At the DD-PBE0 on HSE06 geometries level, a Mg_Zr-Cl_O pair in monoclinic zirconium dioxide (charge 0, spin 1/2, on the O site with 3 Zr at a mean 2.09 Å, about C1 symmetry, nucleus: Mg with 5 O at 1.95 to 2.45 Å and 1 Cl at 2.34 Å, part of the defect, 2.33 Å from the atom with the most spin) (remark: this charge is never the stable one) shows a C_Q(²⁵Mg) of -7.63 MHz and a spin-up minus spin-down electron count in the atom's Voronoi cell of -0.001 electrons.
At the r2SCAN on HSE06 geometries level, Na_Mg in periclase (magnesium oxide) (charge 0, spin 1/2, about Cs symmetry, nucleus: Mg with 6 O at 2.02 to 2.13 Å, 2.13 Å from the atom with the most spin) (remark: HSE06, which gave the structure, may spread the hole too far; its structure isn't quite that of the measured centre) shows a C_Q(²⁵Mg) of -0.12 MHz and a spin-up minus spin-down electron count in the atom's Voronoi cell of 0.002 electrons.
At the PBEsol on HSE06 geometries level, a Hᵢ-Mg_Ti pair in anatase titanium dioxide (charge 0, spin 1/2, about Cs symmetry, nucleus: Mg with 6 O at 2.04 to 2.18 Å, part of the defect, 2.18 Å from the atom with the most spin) (remark: this charge is never the stable one) shows a C_Q(²⁵Mg) of 3.68 MHz and a spin-up minus spin-down electron count in the atom's Voronoi cell of -0.001 electrons.